## atomic H adsorbed on Si-terminated CoSi2(111) precovered with 1.3 iPr-amd per nm², 1.49 nm² cell, iPr-amd: N,N'-diisopropylacetamidinate
rev-vdW-DF2 results
nearest-neighbour H_ads–Co_surf distance: 1.60 Å
nearest-neighbour H_ads–Si_surf distance: 1.74 Å